With r²SCAN, we obtain for the (001) surface of rutile VO2 [P42/mnm] (4.3 Å film) (remark: doubtful: it includes the strain energy of another functional's geometry) a surface energy of 1.75 J/m².

Calculations on the (10-10) face of WZ AlAs (3.5 Å thick) with PBE+D3(BJ) (remark: doubtful: it includes the strain energy of another functional's geometry) yield a surface energy of 0.73 J/m².

With GGA-PBE, we obtain for the neutral V_W defect in a sheet of WS2 (supercell of 36 atoms at an in-plane biaxial strain of +1.2%) an ionization potential of 5.62 eV.

Calculations on the (100) surface of Zn5S4Se [Imm2] (5.7 Å film) with LDA yield a calculated smallest direct gap of 2.283 eV.